Q: What does r2SCAN give for interfacial W at coincident Ir(111)/TiN(001) (solute coverage 1 atom per 1.02 nm², 16:11 coincidence cell, 4.3° rotation, TiN strained 3.6% and 0.3%) (remark: this method missed its lab check; an idealized interface, with no sites tried inside the TiN)?
A: The Rice-Wang strengthening energy per solute atom (positive = strengthening, negative = embrittling), solute remaining on the Ir surface is -0.18 eV and the segregation-induced change in ideal work of fracture per unit area, solute ending up on the Ir fracture surface is -0.03 J/m².

Task: estimate the PBEsol result for Ge segregant at the coincidence interface between Rh(111) and β-Si$_3$N$_4$(0001) (solute coverage 1 atom per 1.56 nm², 25:3 coincidence cell, 30° rotation, Si$_3$N$_4$ strained 2% and 2%) (remark: the same calculation in r2SCAN missed its lab check; an idealized interface, with no sites tried inside the Si3N4; the fracture surfaces are metastable).
Answer: Rice-Wang strengthening energy per solute atom (positive = strengthening, negative = embrittling), solute remaining on the Rh surface -0.10 eV

Task: estimate the r2SCAN result for In in place of Al at the Σ = 5 (310) symmetric tilt grain boundary (tilt axis [001]) in θ-CuAl$_2$ (one segregated atom for every 0.91 nm² of boundary) (remark: not checked against measurements).
Answer: Rice-Wang embrittlement energy per solute atom, signed negative for embrittlers and positive for cohesion enhancers, solute not redistributed after cleavage -0.47 eV, areal change in separation energy caused by the solute, with no solute rearrangement to other sites on the fracture surface -0.08 J/m² and E$_{seg}$^FS (substitutional in bulk CuAl$_2$ → as-cleaved surface site, negative = bound) -0.82 eV

Q: What does r2SCAN give for Mn substituting for Si at the (211) twin boundary in C11b MoSi2 (one solute atom per 0.85 nm²) (remark: not checked against measurements)?
A: The Rice-Wang embrittlement energy per solute atom, signed negative for embrittlers and positive for cohesion enhancers, solute not redistributed after cleavage is 0.65 eV, the areal change in separation energy caused by the solute, with no solute rearrangement to other sites on the fracture surface is 0.12 J/m² and the E$_{seg}$^FS (substitutional in bulk MoSi$_2$ → as-cleaved surface site, negative = bound) is -0.79 eV.

Q: What does RPBE give for Ni substituting for Ir at the Σ3 (112)[1-10] symmetric tilt grain boundary in CsCl-type IrAl (one solute atom per 0.88 nm²) (remark: not checked against measurements)?
A: The Rice-Wang change in cleavage work per impurity atom (negative when embrittling), impurity at its minimum-energy site on either cleaved surface is -0.21 eV.

Q: What does PBEsol give for Cu on Mo at the coincident-site interface of tetragonal MoSi$_2$ (110) and bcc Ta (110) (areal solute density 1/1.06 nm⁻², commensurate 3:7 surface cells, θ = 24.7°, ε(Ta) = 1.4%, -3.1%) (remark: the same calculation in r2SCAN missed its lab check; an idealized interface, with no sites tried inside the Ta; the conductor would break within itself first)?
A: The ΔW$_{sep}$ per solute atom (Rice-Wang), solute on the MoSi$_2$ fracture surface, negative for embrittlement is -1.39 eV.

Q: What does r2SCAN give for Cl substituting for Si at the coincidence interface of tetragonal MoSi$_2$(110) with TiN(001) (solute coverage 1 atom per 1.06 nm², 6:12 coincidence cell, 1.7° rotation, TiN strained 2.7% and -3.8%) (remark: this method missed its lab check; an idealized interface, with no sites tried inside the TiN)?
A: The ΔW$_{sep}$ per solute atom (Rice-Wang), solute on the MoSi$_2$ fracture surface, negative for embrittlement is -2.33 eV and the ΔW$_{sep}$/A, solute on the MoSi$_2$ fracture surface is -0.35 J/m².

Q: What does RPBE give for interstitial fluorine at the commensurate interface between Ru(0001) and silicon-terminated CoSi$_2$(111) (areal solute density 1/0.86 nm⁻², commensurate 7:13 surface cells, θ = 5.2°, ε(Ru) = 2%, 2%) (remark: the same calculation in r2SCAN missed its lab check; an idealized interface, with no sites tried inside the Ru; the conductor would break within itself first)?
A: The Rice-Wang strengthening energy per solute atom (positive = strengthening, negative = embrittling), solute remaining on the Ru surface is -1.99 eV.